Calculated properties

| Formula | System | Functional | Remark | Result |
|---|---|---|---|---|
| 2H-aluminum nitride | Se_N, minimum-energy configuration at every charge state | HSE06 hybrid DFT | not checked against measurements | formation enthalpy change ΔH_f of the defect (q = +1, E_F = E_VBM) at -1.5% hydrostatic volumetric strain 313 meV; formation enthalpy change ΔH_f of the defect (q = +1, E_F = E_VBM) at +1.5% hydrostatic volumetric strain -305 meV; strain-induced shift in formation energy under -2% in-plane biaxial strain on (001), q = +1, E_F = E_VBM 461 meV; strain-induced shift in formation energy under +2% in-plane biaxial strain on (001), q = +1, E_F = E_VBM -439 meV; strain-induced shift in formation energy for the lowest-energy defect orientation, uniaxial stress along [100], -1% strain, q = +1, E_F = E_VBM 75 meV; strain-induced shift in formation energy for the lowest-energy defect orientation, uniaxial stress along [100], +1% strain, q = +1, E_F = E_VBM -78 meV |
| cubic diamond (carbon) | F_C, charge -1, spin 1, about C3v symmetry, nucleus: C with 4 C at 1.54 to 1.55 Å, 2.51 Å from the atom with the most spin, mean of 3 alike | DD-PBE0 on HSE06 geometries | - | isotropic ¹³C hyperfine coupling constant 7.10 MHz; axial component b of the carbon-13 hyperfine tensor (A∥ = a + 2b) -0.71 MHz; atomic spin population (Voronoi partitioning) 0.013 electrons |